{"formula": "Al4PAs2Sb", "sg": "P-42m", "case": "+2.4% uniaxial strain along [110]", "xc": "GFN1-xTB (tight binding)", "atomic volume [Å3/atom]": 22}